Calculated properties

compound	symmetry	case	theory	result
monoclinic ZrO2	P21/c	Si on Zr's site next to interstitial O, charge -2, at a 3-fold site of O, C1 symmetry	HSE06 at r2SCAN's lattice	mean Si–O distance over 4 neighbors of the defect Si atom in a 72-site cell with one k-point 1.651 Å; mean O–Zr distance over 2 neighbors of the defect O atom in a 72-site cell with one k-point 2.082 Å
rutile germanium dioxide	-	antimony–silicon defect pair (Sb$_{\mathrm{Ge}}$–Si$_{\mathrm{Ge}}$), orthorhombic C_2v center, charge q = +1	RPBE at r2SCAN's lattice	average distance between the defect Si atom and 4 neighboring O atoms 1.783 Å